Simulation summary

| Compound | Space group | System | Theory | Result |
|---|---|---|---|---|
| Co2FeMnNi8 | P-31m, trigonal | - | r²SCAN | density of states within about 0.4 eV of the Fermi level 0.897 states/eV per atom; spin polarisation near the Fermi level -66.67 %; largest spin moment on one atom 3.450 μB |
| CaCoF6 | R-3m, rhombohedral | in the unit cell of BaCoF6 | HISS | net moment 0.62 μB per atom |
| IrCoRhAl4 | Amm2 | +2% biaxial strain in the (001) plane | r²SCAN | volume 14.5 Å³ per atom |
| Cd2HgMg3Se6 | P3m1, trigonal | pressure: 4 GPa | ωB97X | computed smallest direct gap 6.108 eV |